Computed values

Within r2SCAN+SOC, Sc4Pt2AgZn in R-3m is found to have a density of states within about 0.2 eV of the Fermi energy of 0.560 states/eV per atom.
The point defect Ge_Sb in ZrRuSb in F-43m (substituted fraction x = 1/8) was studied in DFT-r2SCAN, where its substitutional energy equals 1.03 eV.
Within SevenNet-0 (machine-learned potential), Sc4CNO2 in I4/mmm is found to have a stiffness matrix element C44 of 80.63 GPa, a VRH Poisson's ratio of 0.284, a polycrystalline P-wave velocity of 8.489 km/s, a shear sound speed (polycrystalline) of 4.663 km/s and a Debye temperature from elastic constants of 681.4 K.
Within r2SCAN+rVV10, a neutral Sb vacancy (site 2 of 3) in Ga3AsSb2 in Pmm2 (24-atom cell, from the pure elements) is found to have a formation energy of 2.98 eV.
LaZn5Ga2(100) surface in Immm (10.1 Å thin film) was studied in DFT-PBEsol, where its specific surface energy equals 1.15 J m⁻².
A (110) slab of WMoPt4 (around 8 angstroms thick, outermost molybdenum swapped out for titanium) was studied in DFT-PBEsol, where its density of states within about 0.2 eV of the Fermi energy equals 0.883 states/eV per atom.
The point defect W_Mo in TaNbMo2 in P4/mmm (dopant: W, 6.25%) was studied in DFT-r2SCAN, where its density of states within about 0.4 eV of the Fermi energy equals 0.681 states/eV per atom.
Within DFT-r2SCAN, the point defect Pb_Ti in Ti2NAs in P6_3/mmc (substituted fraction x = 1/16) is found to have a substitutional energy of 7.01 eV.
Pb substituting for B in CuBC4N4 in P-43m (1 in 4) was studied in mBEEF, where its total magnetic moment per cell equals 1 μB and its largest local magnetic moment (spin contribution) equals 0.283 μB.
A neutral Se vacancy (site 4 of 5) in Sn4Ge4SSe7 in Pm (32-atom cell) was studied in r2SCAN+rVV10, where its average nearest-neighbor outward relaxation at the defect site equals -0.385 Å and its maximum change in position of a host atom equals 0.464 Å.
Within DFT-r2SCAN, PtBiSb(001) surface in P2_13 (13.2 Å thin film) is found to have a mean NN distance of 2.677 Å, a slab thickness d between the centres of the outermost atoms of 11.49 Å and a minimum atomic pair distance r_min of 2.617 Å.
A neutral N vacancy (site 2 of 6) in In2GaAl3N6 in Pm (24-atom cell, from the pure elements) was studied in MACE-MPA-0 (machine-learned potential), where its formation energy equals 2.46 eV.